- Nb2PtNi (space group P4/mmm), Al substituting for Ni, 1 in 8: DFT-PBEsol substitutional energy -0.38 eV
- InGa3BP5 (space group R3m), (11-20) surface, 5.7 Å film: DFT-HSE06 (remark: doubtful: the cells may differ in a second way, such as a distortion that only some of them made, so their differences needn't come from the stated change) conduction band minimum below the vacuum level 4.53 eV
- tetragonal Nb2MoZn(110) (space group P4/mmm, No. 123), 9.2-Å-thick slab: DFT-PBEsol DOS near E_F (about ±0.2 eV) 0.803 states/eV per atom
- orthorhombic BaAuGa2(001) (space group Cmcm, No. 63), 14.4-Å-thick slab: DFT-HSE06 (remark: doubtful: it includes the strain energy of another functional's geometry) E_surf 0.71 J/m2